Simulation summary

RbFeTe2 (space group C2/c) | r2SCAN+rVV10 | net magnetization: 0.0 Bohr magnetons per atom
TlAuCl6 (space group F-43m) | DFT-r2SCAN | net magnetization: 0.0 Bohr magnetons per atom